rhombohedral Ag1 Lu1 S1 Se1 (R-3m, no. 166), (11-20)-plane biaxial strain: +1.5%; DFT (PBEsol); calculated Eg 1.27 eV
Ba2PtAl2 (R-3m); HSE06 hybrid DFT; average volume per atom 33.7 A^3/atom
triclinic Be4 Cd3 Se8 Zn1 (P1, no. 1); DFT (PBEsol); E_form -0.67 eV per atom
tetragonal Cu1 Mn1 N1 Ni2 (P4/mmm, no. 123); HSE06 hybrid DFT (remark: not the ground state); net spin moment 1.00 μ_B/atom
tetragonal In1 Nd1 O1 Se2 (P4/nmm, no. 129), under an applied pressure of 3 GPa; DFT (PBEsol); change in cell volume -4.483 %
tetragonal At3 Ga2 (I4_1/amd, no. 141), (110)-plane biaxial strain: -1.5%; r2SCAN meta-GGA (remark: doubtful); mean density of states in a window of roughly ±0.2 eV centred on EF 0.145 states/eV per atom
monoclinic B1 F1 S1 (P2_1/m, no. 11); DFT-LDA; E_form -1.56 eV per atom
Cd2Zn3S2Se3 (R3m), -1% biaxial strain in the (11-20) plane; r2SCAN meta-GGA; lowest zone-center optical phonon frequency (negative if imaginary) 28.38 cm^-1
trigonal Ir1 Mo1 O6 Ru1 (P3m1, no. 156), (0001)-plane biaxial strain: +1%; PBEsol+U; mean density of states in a window of roughly ±0.2 eV centred on EF 0.252 states/eV per atom; spin polarization P close to the Fermi level 3.14 %; largest local spin magnetic moment μ_spin 1.886 μB
orthorhombic strontium hafnate (Cmcm, no. 63); LAK (remark: doubtful: it includes the strain energy of another functional's geometry); E_form -3.65 eV per atom; vs observed: SrHfO3 (monoclinic): formation enthalpy = -1783.6 kJ/mol (298 K)
Ba2Au (R-3m), on the lattice of Ba2Pt; PBEsol+SOC; mean density of states in a window of roughly ±0.2 eV centred on EF 0.980 states/eV per atom; mean magnitude of the group velocity on the Fermi surface 3.436 10⁵ m/s
orthorhombic B3 V2 (Cmcm, no. 63), (001)-plane biaxial strain: -2%; r2SCAN meta-GGA; longest B–X distance (X = first-shell neighbor) 1.755 Å; relative change in the (001) interplanar spacing 0.738 %
monoclinic Be1 Mn4 Se2 Te3 (Cm, no. 8), at the lattice parameters of BeCd4Se2Te3; HSE06 hybrid DFT; largest local spin magnetic moment μ_spin 4.702 μB
trigonal Mo3 N4 Ta1 (P-3m1, no. 164); optB88-vdW; mean density of states in a window of roughly ±0.2 eV centred on EF 0.387 states/eV per atom
MgLaCu2 (R-3m); MACE-MPA-0 (machine-learned potential); E_form -0.18 eV per atom
tetragonal Pt4 Sc1 Y3 (P4/mmm, no. 123); PET-OMat-S (machine-learned potential); E_form -1.20 eV per atom